Q: What does hybrid DFT (HSE06) give for the (11-20) surface of Ba2Au3 (R-3m) (11.9 Å film)?
A: The density of states N(E) averaged over approximately E$_{F}$ ± 0.2 eV is 0.437 states/eV per atom.

Task: estimate the hybrid DFT (HSE06) result for a sheet of NbCr$_{2}$Se$_{6}$ (C2/m, no. 12) (2 ML).
Answer: density of states N(E) averaged over approximately E$_{F}$ ± 0.2 eV 0.225 states/eV per atom, spin polarisation in the vicinity of the Fermi level 35.14 % and largest on-site spin moment 3.032 μ_B

Q: What does DFT (PBEsol) give for the RuCuGa$_{2}$(110) surface (P4/mmm, no. 123) (t$_{film}$ = 8.8 Å)?
A: The density of states N(E) averaged over approximately E$_{F}$ ± 0.2 eV is 0.494 states/eV per atom.

Task: estimate the DFT (PBEsol) result for the PdS(11-20) surface (P6$_{3}$/mmc, no. 194) (t$_{film}$ = 10.8 Å).
Answer: density of states N(E) averaged over approximately E$_{F}$ ± 0.2 eV 0.515 states/eV per atom

Task: estimate the DFT (PBEsol) result for the (110) surface of HfTiSi4 (F222) (6.3 Å film).
Answer: density of states N(E) averaged over approximately E$_{F}$ ± 0.2 eV 0.561 states/eV per atom

Q: What does DFT (PBEsol) give for the SrZrPd$_{2}$(110) surface (P4/mmm, no. 123) (t$_{film}$ = 4.8 Å) (remark: doubtful)?
A: The density of states N(E) averaged over approximately E$_{F}$ ± 0.2 eV is 0.678 states/eV per atom.

Q: What does DFT (r2SCAN) give for a (110) film of TiNb (~10 Å thick, outermost Nb replaced by Al)?
A: The density of states N(E) averaged over approximately E$_{F}$ ± 0.2 eV is 1.138 states/eV per atom.

Q: What does DFT (r2SCAN) give for the Rh$_{3}$Cu(11-20) surface (R-3m, no. 166) (t$_{film}$ = 8.0 Å)?
A: The density of states N(E) averaged over approximately E$_{F}$ ± 0.2 eV is 1.292 states/eV per atom.

Task: estimate the r2SCAN+SOC result for Rb$_{2}$TcCl$_{2}$I$_{4}$ (C2/m, no. 12).
Answer: density of states N(E) averaged over approximately E$_{F}$ ± 0.2 eV 1.178 states/eV per atom

Task: estimate the DFT (PBEsol) result for Ag$_{7}$Cu (P4/mmm, no. 123).
Answer: density of states N(E) averaged over approximately E$_{F}$ ± 0.2 eV 0.266 states/eV per atom

Q: What does WC give for the MnZn$_{2}$N$_{3}$(100) surface (Cmc2$_{1}$, no. 36) (t$_{film}$ = 9.4 Å) (remark: not the ground state)?
A: The density of states N(E) averaged over approximately E$_{F}$ ± 0.2 eV is 0.229 states/eV per atom, the spin polarisation in the vicinity of the Fermi level is -3.85 % and the largest on-site spin moment is 1.604 μ_B.

Task: estimate the DFT (PBEsol) result for a (10-10) film of Ca$_{2}$YGa$_{6}$ (~13 Å thick ({11-20} of the parent hexagonal lattice)).
Answer: density of states N(E) averaged over approximately E$_{F}$ ± 0.2 eV 0.535 states/eV per atom

Task: estimate the rev-vdW-DF2 result for NbS$_{2}$ (R-3m, no. 166).
Answer: density of states N(E) averaged over approximately E$_{F}$ ± 0.2 eV 0.604 states/eV per atom and average Fermi velocity 4.322 10⁵ m/s

Q: What does HISS give for a (101) film of RuIrCu (thickness ≈ 10 Å)?
A: The density of states N(E) averaged over approximately E$_{F}$ ± 0.2 eV is 0.624 states/eV per atom.

Q: What does DFT (PBEsol) give for the MnRuCoGa(110) surface (F-43m, no. 216) (t$_{film}$ = 6.1 Å)?
A: The density of states N(E) averaged over approximately E$_{F}$ ± 0.2 eV is 1.132 states/eV per atom, the spin polarisation in the vicinity of the Fermi level is 22.23 % and the largest on-site spin moment is 2.972 μ_B.

Q: What does MVS give for Sr2InAs2 (Cmc21) (remark: doubtful)?
A: The density of states N(E) averaged over approximately E$_{F}$ ± 0.2 eV is 0.302 states/eV per atom.

Task: estimate the HISS result for the (100) surface of AgAl3 (P4/nmm) (5.7 Å film).
Answer: density of states N(E) averaged over approximately E$_{F}$ ± 0.2 eV 0.233 states/eV per atom

Task: estimate the DFT (PBEsol) result for the LaTa$_{2}$Fe$_{3}$(110) surface (P4/mmm, no. 123) (t$_{film}$ = 10.7 Å).
Answer: density of states N(E) averaged over approximately E$_{F}$ ± 0.2 eV 1.126 states/eV per atom, spin polarisation in the vicinity of the Fermi level -34.46 % and largest on-site spin moment 1.117 μ_B

Q: What does HSE03 give for the Fe$_{2}$Pd$_{8}$Sb(100) surface (C2/m, no. 12) (t$_{film}$ = 6.7 Å)?
A: The density of states N(E) averaged over approximately E$_{F}$ ± 0.2 eV is 0.366 states/eV per atom and the largest on-site spin moment is 3.647 μ_B.

Task: estimate the SOGGA result for the Fe$_{6}$ZrGe$_{4}$(0001) surface (R-3m, no. 166) (t$_{film}$ = 19.7 Å) (remark: not the ground state).
Answer: density of states N(E) averaged over approximately E$_{F}$ ± 0.2 eV 1.009 states/eV per atom, spin polarisation in the vicinity of the Fermi level -12.90 % and largest on-site spin moment 2.434 μ_B

Q: What does r2SCAN+D3(BJ)+SOC give for the CaTiIr$_{2}$Ge(100) surface (I-4m2, no. 119) (t$_{film}$ = 4.0 Å)?
A: The density of states N(E) averaged over approximately E$_{F}$ ± 0.2 eV is 0.829 states/eV per atom.

Q: What does r2SCAN+D3(BJ) give for a sheet of ZrSnSe$_{4}$ (Pmn2$_{1}$, no. 31) (2 ML)?
A: The density of states N(E) averaged over approximately E$_{F}$ ± 0.2 eV is 0.167 states/eV per atom.

Task: estimate the DFT (r2SCAN) result for the (100) surface of LaNiCuSi2 (I-4m2) (8.2 Å film).
Answer: density of states N(E) averaged over approximately E$_{F}$ ± 0.2 eV 0.706 states/eV per atom

Task: estimate the optB88-vdW result for the (100) surface of BaYBi (I4/mmm) (9.8 Å film).
Answer: density of states N(E) averaged over approximately E$_{F}$ ± 0.2 eV 1.178 states/eV per atom

Task: estimate the DFT (PBEsol) result for the Ca$_{4}$Zn$_{3}$Sn(10-10) surface (R-3m, no. 166) (t$_{film}$ = 7.5 Å).
Answer: density of states N(E) averaged over approximately E$_{F}$ ± 0.2 eV 0.739 states/eV per atom

Task: estimate the r2SCAN+rVV10 result for the YScAg$_{4}$(101) surface (P4/mmm, no. 123) (t$_{film}$ = 10.0 Å).
Answer: density of states N(E) averaged over approximately E$_{F}$ ± 0.2 eV 0.507 states/eV per atom

Q: What does DFT (LDA) give for the YAg$_{8}$(101) surface (I4/mmm, no. 139) (t$_{film}$ = 7.6 Å) (remark: doubtful)?
A: The density of states N(E) averaged over approximately E$_{F}$ ± 0.2 eV is 0.500 states/eV per atom.

Q: What does hybrid DFT (HSE06) give for the CrCuAl(101) surface (P4/nmm, no. 129) (t$_{film}$ = 8.3 Å)?
A: The density of states N(E) averaged over approximately E$_{F}$ ± 0.2 eV is 0.428 states/eV per atom.

Task: estimate the DFT (r2SCAN) result for the TaV$_{5}$W$_{4}$(101) surface (P4/mmm, no. 123) (t$_{film}$ = 9.0 Å).
Answer: density of states N(E) averaged over approximately E$_{F}$ ± 0.2 eV 0.951 states/eV per atom

Q: What does rVV10 give for the CeCrS$_{3}$(010) surface (Pnma, no. 62) (t$_{film}$ = 7.4 Å)?
A: The density of states N(E) averaged over approximately E$_{F}$ ± 0.2 eV is 1.161 states/eV per atom, the spin polarisation in the vicinity of the Fermi level is 75.07 % and the largest on-site spin moment is 2.577 μ_B.

Q: What does r2SCAN+rVV10+SOC give for the Y$_{4}$CN(110) surface (Imma, no. 74) (t$_{film}$ = 7.5 Å)?
A: The density of states N(E) averaged over approximately E$_{F}$ ± 0.2 eV is 0.798 states/eV per atom.

Q: What does DFT (PBEsol) give for the La$_{3}$PSe$_{2}$(010) surface (C2/m, no. 12) (t$_{film}$ = 6.4 Å)?
A: The density of states N(E) averaged over approximately E$_{F}$ ± 0.2 eV is 0.396 states/eV per atom.